Computed values

[strained cells' stresses (r2SCAN)] Na6LaSb3 [R-3m], temperature: 900, bands: hse06, carriers: electrons, doping: 19: P-wave modulus M as provided to AMSET = 57 GPa
[strained cells' stresses (r2SCAN)] tetragonal AgBeAuSiTe4 [I-4, no. 82], temperature: 600, bands: hse06, carriers: electrons, doping: 19: P-wave modulus M as provided to AMSET = 84 GPa
[strained cells' stresses (r2SCAN+rVV10)] Lu3Cu3Sb4 [I-43d], temperature: 600, bands: hse06, carriers: holes, doping: 19: P-wave modulus M as provided to AMSET = 167 GPa
[strained cells' stresses (r2SCAN)] tetragonal Ir2HgZnIn4 [P42/m, no. 84], temperature: 600, bands: hse06, carriers: holes, doping: 19: P-wave modulus M as provided to AMSET = 175 GPa
[strained cells' stresses (r2SCAN)] NaCu3TiSe4 [P-43m], temperature: 900, bands: hse06, carriers: electrons, doping: 19: P-wave modulus M as provided to AMSET = 63 GPa
[strained cells' stresses (r2SCAN)] tetragonal HgCdAs2P2 [P41, no. 76], temperature: 600, bands: hse06, carriers: electrons, doping: 19: P-wave modulus M as provided to AMSET = 89 GPa
[strained cells' stresses (r2SCAN)] MgTe [R-3m], temperature: 900, bands: hse06, carriers: electrons, doping: 19: P-wave modulus M as provided to AMSET = 86 GPa
[strained cells' stresses (r2SCAN+rVV10)] orthorhombic NaAlSbAs3 [Pnma, no. 62], temperature: 600, bands: hse06, carriers: electrons, doping: 19: P-wave modulus M as provided to AMSET = 65 GPa
[r2SCAN] orthorhombic Ba2GeAs2P2 [I212121, no. 24], temperature: 600, carriers: electrons, doping: 19: P-wave modulus M as provided to AMSET = 78 GPa
[strained cells' stresses (r2SCAN+rVV10)] rhombohedral Ge2SbTe2 [R3m, no. 160], temperature: 300, bands: hse06, carriers: electrons, doping: 19: P-wave modulus M as provided to AMSET = 71 GPa
[strained cells' stresses (r2SCAN+rVV10)] monoclinic In2Ga2SiTe4 [C2, no. 5], temperature: 600, bands: hse06, carriers: electrons, doping: 19: P-wave modulus M as provided to AMSET = 65 GPa
[strained cells' stresses (r2SCAN+rVV10)] orthorhombic Cd2SbAs [Pca21, no. 29]: P-wave modulus M as provided to AMSET = 87 GPa
[strained cells' stresses (r2SCAN+rVV10)] hexagonal KSnSb [P63mc, no. 186], temperature: 600, bands: hse06, carriers: electrons, doping: 19: P-wave modulus M as provided to AMSET = 47 GPa
[strained cells' stresses (r2SCAN+rVV10)] tetragonal AuAlTe2 [I-42d, no. 122], temperature: 600, bands: hse06, carriers: electrons, doping: 19: P-wave modulus M as provided to AMSET = 86 GPa
[strained cells' stresses (r2SCAN+rVV10)] monoclinic Sr3SnI2 [C2/c, no. 15]: P-wave modulus M as provided to AMSET = 41 GPa
[strained cells' stresses (r2SCAN+rVV10)] rhombohedral SnGeTe2 [R3m, no. 160], temperature: 300, bands: hse06, carriers: holes, doping: 19: P-wave modulus M as provided to AMSET = 68 GPa
[strained cells' stresses (r2SCAN+rVV10)] trigonal Hg2W3MoSe8 [P-3m1, no. 164], temperature: 600, bands: hse06, carriers: electrons, doping: 19: P-wave modulus M as provided to AMSET = 80 GPa
[strained cells' stresses (r2SCAN)] monoclinic Hg2As3P [C2, no. 5]: P-wave modulus M as provided to AMSET = 57 GPa
[strained cells' stresses (r2SCAN)] monoclinic TlCu3S2 [C2/m, no. 12]: P-wave modulus M as provided to AMSET = 74 GPa
[strained cells' stresses (r2SCAN+rVV10)] tetragonal AgAu2NbTe4 [P-42m, no. 111], temperature: 900, bands: hse06, carriers: electrons, doping: 19: P-wave modulus M as provided to AMSET = 51 GPa
[strained cells' stresses (r2SCAN+rVV10)] Mg4CdSb10 [I41], temperature: 600, bands: hse06, carriers: holes, doping: 19: P-wave modulus M as provided to AMSET = 54 GPa
[strained cells' stresses (r2SCAN+U)] Tl2Ni2O7 [Fd-3m], temperature: 900, bands: hse06, carriers: electrons, doping: 19: P-wave modulus M as provided to AMSET = 338 GPa
[strained cells' stresses (r2SCAN+rVV10)] monoclinic Te5S [C2, no. 5], temperature: 600, bands: hse06, carriers: electrons, doping: 19: P-wave modulus M as provided to AMSET = 42 GPa
[strained cells' stresses (r2SCAN+rVV10)] monoclinic Ga2Se3 [C2/m, no. 12], temperature: 900, bands: hse06, carriers: holes, doping: 19: P-wave modulus M as provided to AMSET = 35 GPa
[strained cells' stresses (r2SCAN+rVV10)] orthorhombic SnGeS2 [Cmcm, no. 63]: P-wave modulus M as provided to AMSET = 49 GPa
[strained cells' stresses (r2SCAN+rVV10)] tetragonal Ga2Te3 [I-42d, no. 122], temperature: 600, bands: hse06, carriers: holes, doping: 19: P-wave modulus M as provided to AMSET = 63 GPa
[strained cells' stresses (r2SCAN)] Cs2Zn3Se4 [Ibam], temperature: 900, bands: hse06, carriers: electrons, doping: 19: P-wave modulus M as provided to AMSET = 49 GPa
[strained cells' stresses (r2SCAN+rVV10)] tetragonal In4SnTe4 [I-4, no. 82], temperature: 600, bands: hse06, carriers: electrons, doping: 19: P-wave modulus M as provided to AMSET = 47 GPa
[strained cells' stresses (r2SCAN+rVV10)] orthorhombic Sn2TeSe [Pmc21, no. 26], temperature: 600, bands: hse06, carriers: electrons, doping: 19: P-wave modulus M as provided to AMSET = 52 GPa
[strained cells' stresses (r2SCAN+rVV10)] SnGeSe2 [R3m], temperature: 300, bands: hse06, carriers: holes, doping: 19: P-wave modulus M as provided to AMSET = 67 GPa
[strained cells' stresses (r2SCAN)] monoclinic TlRh5S8 [C2/m, no. 12], temperature: 600, bands: hse06, carriers: holes, doping: 19: P-wave modulus M as provided to AMSET = 124 GPa
[strained cells' stresses (r2SCAN)] orthorhombic RbCu2VTe4 [Ama2, no. 40], temperature: 300, bands: hse06, carriers: electrons, doping: 19: P-wave modulus M as provided to AMSET = 30 GPa